{"compound": "an interstitial H2 molecule in amorphous InGaZnO4 of low density (5.24 g/cm³)", "system": "Fermi level at the conduction band minimum, against H2 gas", "method": "DFT (r2SCAN)", "remark": "a learned potential made the glass; not checked against measurements", "standard deviation over sites beside voids of the formation energy (charge 0, where H2 stays whole) [eV]": 0.04}
{"compound": "single H2O inserted into amorphous In-Ga-Zn oxide (3:1:2 cation ratio) as an intact molecule or an OH pair", "system": "Fermi level at the conduction band minimum, against water vapour", "method": "DD-PBE0", "remark": "a learned potential made the glass; not checked against measurements, and a related check on crystals missed; without dispersion", "standard deviation over sites beside voids of the formation energy (charge 0, as two hydroxyls) [eV]": 0.47, "standard deviation over sites beside voids of the formation energy (charge 0, as a whole molecule) [eV]": 0.23}